Calculated properties

r²SCAN predicts that Pb-doped 4H-SiC (P6₃mc, 1.3×10²¹ cm⁻³, 2.78% of C sites substituted) (periodically repeated neutral dopants, h site coordinated by 4 Si, r2SCAN lattice constants of the pristine host, site symmetry 3m, no SOC) (remark: not checked against measurements; another form is close in energy, and other methods may prefer it) has a calculated mean energy of the lowest dopant-induced gap band relative to the valence-band maximum of 0.71 eV, a calculated lowest in-gap impurity band, lower edge relative to the valence band maximum of 0.50 eV, a calculated upper band edge of the lowest dopant band within the bandgap, referenced to the VBM of 0.78 eV, a filling fraction of the lowest-lying in-gap impurity band of 100 %, a Pb character of the lowest in-gap impurity band of 33 % and a projection onto Pb's neighbours of the lowest-lying in-gap impurity band of 23 %. LAK on r²SCAN geometries predicts that Cd-doped 4H-SiC (P6₃mc, 1.3×10²¹ cm⁻³, 2.78% of C sites substituted) (periodically repeated neutral dopants, h site coordinated by 4 Si, r2SCAN lattice constants of the pristine host, site symmetry 3m, no SOC) (remark: not checked against measurements; another form is close in energy, and other methods may prefer it) has a M_tot per dopant of 0.21 μ_B, a magnetic moment of the cadmium atom of 0.04 μ_B and a spin moment on the atoms adjacent to Cd of 0.05 μ_B. LAK on r²SCAN geometries gives an O atom (bonded to 2 In and 2 Zn; 3.06 Å from the defect) at interstitial H (charge -1; as H on metal; nearest metals Zn at 1.6 Å, Zn at 1.7 Å, Zn at 2.7 Å, In at 2.9 Å and Zn at 3.2 Å) in amorphous In-Zn oxide (In:Zn = 1:3) (remark: such values missed their lab check; a learned potential made the glass; usually not the lowest form at this charge; includes a lasting rearrangement of the glass) a C_Q (e²qQ/h) of ¹⁷O of 1.27 MHz. LAK on r²SCAN geometries gives a Ga atom (bonded to 4 O; 2.96 Å from the defect) at an O vacancy (charge +2; the missing O was bonded to 1 Ga and 2 Zn; nearest metals Zn at 2.3 Å, Zn at 2.4 Å, Zn at 2.9 Å, Ga at 3.0 Å and Ga at 3.1 Å) in amorphous InGaZnO_x (In/Ga/Zn molar ratio 1/3/6) (remark: such values missed their lab check; a learned potential made the glass; includes a lasting rearrangement of the glass) a ⁷¹Ga C_Q of 8.7 MHz. HSE06 on r²SCAN geometries gives a Zn atom (bonded to 4 O at 1.94 to 2.06 Å) in amorphous In-Zn oxide (In:Zn = 1:2) (defect-free, quenched sample 6) (remark: such values missed their lab check; a learned potential made the glass) a zinc-67 quadrupolar coupling C_Q of -25.5 MHz. r²SCAN gives an O atom (bonded to 2 In and 1 Ga; to 1 In and 2 Ga without the defect; 3.99 Å from the defect) at an O vacancy (charge +2; the missing O was bonded to 2 In, 1 Ga and 1 Zn; nearest metals In at 2.1 Å, Ga at 2.2 Å, In at 2.3 Å, Zn at 2.6 Å and In at 3.2 Å) in amorphous InGaZnO_x (In/Ga/Zn molar ratio 2/3/1) (remark: such values missed their lab check; a learned potential made the glass) a C_Q (e²qQ/h) of ¹⁷O of 6.21 MHz and an electric-field-gradient (EFG) asymmetry η of 0.42. harmonic transition-state theory on optB88-vdW//rev-vdW-DF2 gives ZrCpCl3* + AlI2* → ZrCpCl2* + AlClI2* on Al-terminated D0_23-ZrAl3(110) (remark: the same calculation in rev-vdW-DF2 missed its lab check on barriers) a base-10 logarithm of the per-site forward rate constant in s⁻¹ at 200 °C and unit coverages of 9.7, a base-10 logarithm of the per-site forward rate constant in s⁻¹ at 300 °C and unit coverages of 10.2, a base-10 logarithm of the per-site forward rate constant in s⁻¹ at 400 °C and unit coverages of 10.5 and a base-10 logarithm of the per-site reverse rate constant in s⁻¹ at 300 °C and unit coverages of 6.7. r²SCAN with HSE06 band edges gives As replacing O in ordered PbZr0.5Ti0.5O3 (R3m) (using pure-element chemical potentials, for the 9b site bonded to 1 Zr, 1 Ti and 1 Pb with bonds averaging 2.19 Å) (remark: not checked against measurements) an energy of defect formation with the Fermi level at the gap centre of 5.82 eV and a most stable charge state with the Fermi level at midgap of 5 e. r²SCAN+rVV10 predicts that the reaction Sr-O + HF → Sr-F + H-O of one molecule with one Sr-O bond in vitreous SrTiO3 (at a representative 2.59 Å Sr–O bond, with the attacked Sr coordinated by 7 O, and the leaving O by 1 Ti and 3 Sr at 106°, 110° and 118° to that bond) (remark: a learned potential made the glass; other bonds change too; the molecule falls apart with no barrier; the attacked bond doesn't fully break) has a ZPVE contribution to the reaction energy ΔE_r (w.r.t. the gas-phase reactant and guest-free glass) of 0.08 eV. r²SCAN gives an O atom (bonded to 2 Ga and 2 Zn at 1.88 to 2.18 Å) in amorphous oxide of Ga and Zn in the atomic ratio 1:5 (melt-quench model no. 4, without defects) (remark: such values missed their lab check; a learned potential made the glass; the sign means little, as η is near 1) a C_Q (e²qQ/h) of ¹⁷O of -2.50 MHz and an electric-field-gradient (EFG) asymmetry η of 0.99. a mean-field microkinetic model on rev-vdW-DF2 (worse than guessing on published processes) predicts that thermal ALD of Ni on Ni(111) from Ni(EtCp)2, then O2, then CH3OH (doses: 10 Pa for 2 s then 100 Pa for 10 s then 100 Pa for 10 s, with 5 s purges) (remark: this model missed its lab check; may miss an oxide, with no Hubbard U; the model has no sink for the precursor's carbon, so any that stays limits growth; saturation is unsure, as dense layers rebuild the surface; self-limited growth) has a net areal density of Ni atoms added per cycle at 200 °C of 0.44 atoms/nm², a net areal density of Ni atoms added per cycle at 300 °C of 1.8 atoms/nm² and a net areal density of Ni atoms added per cycle at 400 °C of 1.6 atoms/nm². LAK + Landauer transport gives ruthenium incorporated on aluminum sites at the Σ9 symmetric tilt GB (plane (221), rotation axis [1-10]) in CsCl-type NiAl (1.35 solute atoms/nm²) (remark: the same calculation in r2SCAN missed its lab check on pure metals' clean boundaries; a lower structure may exist; may not be converged) a solute-induced increase in specific grain boundary resistance of 0.12 fΩ m², a resistance-area product of 1.30 fΩ m², a ⟨R⟩, average electron reflection probability of 57.9 % and a Landauer conductance per unit cross-sectional area of 0.4451 ×10¹⁵ S/m².